Computed values

Q: What does r2SCAN+U give for Cu₂NiSiO₅ (space group C2/m)?
A: The net magnetization after relaxing the spin orientations is 0.00 T and the energy of the FM state above the lowest magnetic order (collinear or noncollinear) is 6 meV per magnetic atom.